| Crystal | System | Method | Remark | Minimum bond distance r_min(Ti–Si) [angstrom] | Maximum bond distance r_max(Ti–Si) [angstrom] | r(Ti_surf–C_ads) [angstrom] |
|---|---|---|---|---|---|---|
| clean (001) face of TiSi2 in the C54 structure | surface Ti atom (bonded to 6 Si, and to C of the adsorbate; 0.1 Å below the adsorbate-free surface's top heavy atom; one of 2 alike) beside reacted CF (split into C (on Si and Ti) and F (on Ti)), surface coverage 0.64 nm⁻² | r2SCAN+rVV10 | the thin slab distorts; the surface is metastable, as it has a lower form; other products may be lower | 2.53 | 2.85 | 2.25 |